First-principles data

Fe4Pt3Au (space group I4/mmm), (100) surface; r2SCAN; surface energy per unit area 2.07 J m⁻²
TaScSi2O8 (space group I-4m2); r2SCAN; self-trapping energy E_ST of a hole 0.37 eV; single-particle level of the hole polaron measured from the VBM 1.30 eV